{"formula": "VNiIr6", "sg": "Fmmm, No. 69", "xc": "DFT-r2SCAN", "N(EF) with SOC [per eV per atom]": 0.93, "cohesive energy with SOC [eV/atom]": 6.14}
{"formula": "Au3InSn3", "sg": "R-3, No. 148", "xc": "DFT-r2SCAN", "N(EF) with SOC [per eV per atom]": 0.39}
{"formula": "TaPd9In2", "sg": "P4/mmm, No. 123", "xc": "DFT-r2SCAN", "N(EF) with SOC [per eV per atom]": 0.26}
{"formula": "Ti3Mn2Au", "sg": "P4/mmm, No. 123", "xc": "DFT-r2SCAN", "N(EF) with SOC [per eV per atom]": 0.78}
{"formula": "AgAu6Ga", "sg": "P4/mmm, No. 123", "xc": "DFT-r2SCAN", "N(EF) with SOC [per eV per atom]": 0.34}
{"formula": "HfAg3", "sg": "P4/nmm", "xc": "DFT-r2SCAN", "N(EF) with SOC [per eV per atom]": 0.39}
{"formula": "La8Sb4AsTe3", "sg": "R-3m, No. 166", "xc": "r²SCAN+rVV10", "N(EF) with SOC [per eV per atom]": 0.40}
{"formula": "Cs2HgOH", "sg": "P21/m, No. 11", "xc": "r²SCAN+rVV10", "N(EF) with SOC [per eV per atom]": 0.54}
{"formula": "YMg2Pt", "sg": "Cmcm, No. 63", "xc": "DFT-r2SCAN", "N(EF) with SOC [per eV per atom]": 0.51, "cohesive energy with SOC [eV/atom]": 3.90}
{"formula": "CuTe2", "sg": "Pnnm, No. 58", "xc": "r²SCAN+rVV10", "N(EF) with SOC [per eV per atom]": 0.51}
{"formula": "CaRh6SbAs3", "sg": "P-6m2, No. 187", "xc": "DFT-r2SCAN", "N(EF) with SOC [per eV per atom]": 0.49}
{"formula": "Pd3Bi", "sg": "P63/mmc, No. 194", "xc": "DFT-r2SCAN", "N(EF) with SOC [per eV per atom]": 0.62}